Compound & Space group & Theory & Modulus of rigidity [GPa] & Elastic modulus (E) [GPa] \\
\hline
cubic CsFr₂Sb & Fm-3m & r2SCAN+rVV10 & 5 & 14 \\
cubic IrYTe & F-43m & r2SCAN+rVV10 & 54 & 141 \\
rhombohedral MoTi₅C₂N₄ & R3m & DFT (r2SCAN) & 209 & 509 \\
Sc2WNiOs4B2 & P4/mbm & DFT (r2SCAN) & 150 & 380 \\